Simulation summary

Crystal & Symmetry & System & Functional & Remark & Average Fermi velocity [×10⁵ m/s] \\
\hline
HfNiGa intermetallic & P$\bar{6}$2m & structure optimized with r2SCAN & PBEsol & - & 4.31 \\
Heusler AlCu$_2$Hf & - & structure optimized with r2SCAN & r²SCAN & - & 8.19 \\
Pt$_5$Al$_3$ intermetallic & Pbam & relaxed using the r2SCAN functional, c the shortest axis and b the longest & LAK & - & 5.88 \\
L21 AlNi$_2$Zr & - & structure optimized with r2SCAN & PBEsol & the lattice has imaginary phonons at 295 K in one or more functionals & 3.85 \\
Li$_7$Sn$_2$ intermetallic & Cmmm & relaxed using the r2SCAN functional, c the shortest axis and b the longest & r2SCAN + SOC & - & 6.02 \\
Ba2BiSb2 & Immm & r2SCAN structure, axes a < b < c & r²SCAN & without dispersion, so weakly bound layers or chains may lie too far apart & 7.60 \\
LuPt & Pnma & r2SCAN structure, axes b < c < a & PBEsol & - & 5.37 \\
LaRhAs & I41md & r2SCAN structure & LAK & - & 4.31 \\
HfRe$_2$ intermetallic & P6$_3$/mmc & structure optimized with r2SCAN & PBEsol & - & 4.05 \\
BaZnSn intermetallic & P6$_3$/mmc & structure optimized with r2SCAN & r2SCAN + SOC & - & 4.50 \\
Mg$_4$Rh$_7$P$_6$ (magnesium rhodium phosphide) & Im$\bar{3}$m & structure optimized with r2SCAN & r²SCAN & - & 3.63 \\
costibite CoSbS & Pmn21 & r2SCAN structure, axes a < b < c & PBEsol & it has a gap, or nearly one, in some functional, so may be no metal & 2.65 \\
C15 LaRh$_2$ & - & structure optimized with r2SCAN & HSE06 & - & 6.04 \\
LaAu intermetallic & Pnma & relaxed using the r2SCAN functional, b the shortest axis and a the longest & PBEsol & - & 3.48 \\
Mg3Cd & P63/mmc & r2SCAN structure & PBEsol & - & 10.2 \\
ZrCo$_3$B$_2$ (zirconium cobalt boride) & P6/mmm & structure optimized with r2SCAN & r2SCAN + SOC & the lattice has imaginary phonons at 295 K in one or more functionals & 4.53 \\
LaPdHg intermetallic & P$\bar{6}$2m & structure optimized with r2SCAN & r2SCAN + SOC & - & 3.94 \\
Re$_3$P$_4$ (rhenium phosphide) & C2/m & relaxed using the r2SCAN functional, b the shortest axis and a the longest & HSE06 & - & 5.40 \\
La$_5$RuPb$_3$ intermetallic & P6$_3$/mcm & structure optimized with r2SCAN & PBEsol & - & 2.19 \\
Ti2TlC & P63/mmc & r2SCAN structure & HSE06 & - & 6.78 \\
LaRuGe & P4/nmm & r2SCAN structure & PBEsol & - & 3.36 \\
CaPd$_3$O$_4$ (calcium palladium oxide) & Pm$\bar{3}$n & structure optimized with r2SCAN & LAK & it has a gap, or nearly one, in some functional, so may be no metal & 2.03 \\
Li2MgTl & Fm-3m & r2SCAN structure & LAK & - & 11.2 \\
PbNbS$_2$ (lead niobium sulfide) & P6$_3$/mmc & structure optimized with r2SCAN & r²SCAN & - & 9.12 \\